Calculated properties

Calculations on an In atom (bonded to 6 O; 3.20 Å from the defect) at interstitial H (charge -1; as H on metal; nearest metals In at 1.9 Å, Zn at 2.0 Å, In at 2.2 Å, In at 3.2 Å and In at 3.2 Å) in amorphous ternary oxide containing indium and zinc in a mole ratio of 1 to 2 with r2SCAN meta-GGA (remark: such values missed their lab check, which had only other elements; a learned potential made the glass; usually not the lowest form at this charge; the sign means little, as η is near 1) yield a ¹¹⁵In C_Q of 201 MHz and a η (EFG) of 0.91. Calculations on an In atom (bonded to 6 O; 2.73 Å from the defect) at interstitial H (charge -1; as a hydroxyl; nearest metals In at 2.6 Å, In at 2.7 Å, In at 2.7 Å, In at 3.0 Å and In at 3.1 Å) in amorphous ternary oxide containing indium and zinc in a mole ratio of 5 to 1 with r2SCAN meta-GGA (remark: such values missed their lab check, which had only other elements; a learned potential made the glass; it may ionize in a larger cell; metals trap two of the electrons, and in HSE06 such forms are almost never as stable as charge +1; includes a lasting rearrangement of the glass) yield a ¹¹⁵In C_Q of -153 MHz and a η (EFG) of 0.62. Calculations on an In atom (bonded to 6 O; 3.56 Å from the defect) at two interstitial H from a split H2 (charge 0; as one H on metal and a hydroxyl; the metals nearest to either H are In at 1.7 Å, Zn at 2.5 Å, Ga at 2.6 Å, In at 2.6 Å and Ga at 3.0 Å) in a-InGaZnO (In:Ga:Zn = 2:1:1) with LAK on r2SCAN geometries (remark: such values missed their lab check, which had only other elements; a learned potential made the glass; the structure isn't a minimum in HSE06) yield a ¹¹⁵In C_Q of 324 MHz. With LAK on r2SCAN geometries, we obtain for an In atom (bonded to 6 O; 3.89 Å from the defect) at an O vacancy with one H 2.2 Å away (charge -1; as H on metal; the missing O was bonded to 2 Ga and 1 Zn; the metals nearest to the vacant site are Ga at 1.6 Å, Ga at 1.6 Å, Zn at 2.1 Å, Ga at 3.2 Å and Zn at 3.4 Å) in a-InGaZnO₄ cooled at a rate of 3 × 10¹² K/s (remark: such values missed their lab check, which had only other elements; a learned potential made the glass; metals trap two of the electrons, and in HSE06 such forms are almost never as stable as charge +1) a ¹¹⁵In C_Q of -190 MHz. Calculations on an In atom (bonded to 5 O; 3.99 Å from the defect) at two interstitial H from a split H2 (charge 0; as one H on metal and a hydroxyl; the metals nearest to either H are In at 1.8 Å, In at 2.6 Å, In at 2.6 Å, In at 2.6 Å and In at 2.7 Å) in amorphous In-Ga-Zn oxide (In:Ga:Zn = 4:1:1) with r2SCAN meta-GGA (remark: such values missed their lab check, which had only other elements; a learned potential made the glass; the sign means little, as η is near 1) yield a ¹¹⁵In C_Q of -195 MHz and a η (EFG) of 0.91. Calculations on an In atom (bonded to 4 O; to 5 O without the defect; 2.61 Å from the defect) at an O vacancy (charge +2; the missing O was bonded to 1 In, 1 Ga and 1 Zn; nearest metals Ga at 1.9 Å, Zn at 2.0 Å, In at 2.6 Å, Ga at 3.3 Å and Ga at 3.3 Å) in a-InGaZnO (In:Ga:Zn = 2:1:2) with r2SCAN meta-GGA (remark: such values missed their lab check, which had only other elements; a learned potential made the glass; includes a lasting rearrangement of the glass) yield a ¹¹⁵In C_Q of 270 MHz and a η (EFG) of 0.17. Calculations on an In atom (bonded to 6 O; 2.94 Å from the defect) at interstitial H (charge -1; as a hydroxyl; nearest metals In at 2.7 Å, In at 2.9 Å, Ga at 3.1 Å, Ga at 3.2 Å and In at 3.2 Å) in a-InGaZnO (In:Ga:Zn = 1:2:1) with HSE06 on r2SCAN geometries (remark: such values missed their lab check, which had only other elements; a learned potential made the glass; metals trap two of the electrons, and in HSE06 such forms are almost never as stable as charge +1; includes a lasting rearrangement of the glass) yield a ¹¹⁵In C_Q of -172 MHz. Calculations on an In atom (bonded to 5 O; to 6 O without the defect; 2.29 Å from the defect) at an O vacancy (charge +2; the missing O was bonded to 3 In; nearest metals In at 2.2 Å, In at 2.3 Å, In at 2.4 Å, Ga at 3.6 Å and Ga at 3.8 Å) in amorphous ternary oxide containing indium and gallium in a mole ratio of 3 to 1 with r2SCAN meta-GGA (remark: such values missed their lab check, which had only other elements; a learned potential made the glass; includes a lasting rearrangement of the glass) yield a ¹¹⁵In C_Q of 169 MHz and a η (EFG) of 0.47. With HSE06 on r2SCAN geometries, we obtain for an In atom (bonded to 5 O; 2.62 Å from the defect) at interstitial H (charge -1; as a hydroxyl; nearest metals In at 2.6 Å, Ga at 2.8 Å, In at 2.9 Å, Ga at 3.0 Å and In at 3.1 Å) in a-InGaZnO (In:Ga:Zn = 2:3:1) (remark: such values missed their lab check, which had only other elements; a learned potential made the glass; metals trap two of the electrons, and in HSE06 such forms are almost never as stable as charge +1; includes a lasting rearrangement of the glass) a ¹¹⁵In C_Q of 171 MHz. With HSE06 on r2SCAN geometries, we obtain for an In atom (bonded to 5 O; to 6 O without the defect; 2.20 Å from the defect) at an O vacancy (charge 0; the missing O was bonded to 1 In and 3 Zn; nearest metals Zn at 1.8 Å, Zn at 1.9 Å, In at 2.2 Å, Zn at 2.8 Å and Zn at 3.4 Å) in amorphous In-Zn oxide (In:Zn = 1:3) (remark: such values missed their lab check, which had only other elements; a learned potential made the glass) a ¹¹⁵In C_Q of -302 MHz. Calculations on an In atom (bonded to 5 O at 2.05 to 2.28 Å) in amorphous In-Ga-Zn oxide (In:Ga:Zn = 5:1:3) (defect-free, quenched sample 6) with r2SCAN meta-GGA (remark: such values missed their lab check, which had only other elements; a learned potential made the glass) yield a ¹¹⁵In C_Q of -351 MHz and a η (EFG) of 0.77. Calculations on an In atom (bonded to 6 O; 2.85 Å from the defect) at an O vacancy holding two H (charge +2; as one H on metal and a hydroxyl; the missing O was bonded to 3 In and 1 Ga; nearest metals In at 2.1 Å, In at 2.2 Å, Ga at 2.4 Å, In at 2.4 Å and Ga at 3.7 Å) in amorphous In-Ga-Zn oxide (In:Ga:Zn = 3:2:1) with r2SCAN meta-GGA (remark: such values missed their lab check, which had only other elements; a learned potential made the glass) yield a ¹¹⁵In C_Q of 204 MHz and a η (EFG) of 0.88.